Calculations on the oxygen vacancy with adjacent nitrogen substitution (2 N for 2 O) close to the interface of amorphous SiO2 on amorphous InGaZnO4 (model 2) (0.5 angstroms inside the InGaZnO4 (amorphous) from interface 1) with r²SCAN (remark: one site in one model; includes a wider rearrangement of the stack; a lower structure may be missing; not checked against measurements) yield a reaction energy of passivation referenced to N2 and O2 molecules (exothermic < 0), Fermi level at amorphous InGaZnO4 mid-gap of 8.75 eV.

Calculations on a Ga atom (neighbours O at 1.76, 1.85 and 1.90 Å; H at 1.56 Å; nearest metal Ga at 3.10 Å; 1.56 Å from the defect) at an O vacancy holding two H (charge +2; as one H on metal and a hydroxyl; the missing O was bonded to 4 Ga; nearest metals Ga at 1.8 Å, Ga at 2.1 Å, Ga at 2.2 Å, Ga at 2.4 Å and Ga at 3.3 Å) in amorphous Ga2O3 with HSE06 on r2SCAN geometries (remark: such values missed their lab check; a learned potential made the glass) yield a C_Q (e²qQ/h) of ⁷¹Ga of -29.0 MHz and a quadrupolar asymmetry of 0.28.